At the DFT (PBEsol) level, ordered W0.5Mo0.5O3 in P4mm, #99 ((001)-plane biaxial strain: +2%, cell clamped out of plane) (remark: doubtful) shows a minimum distance from Mo to its nearest neighbors of 1.703 Å.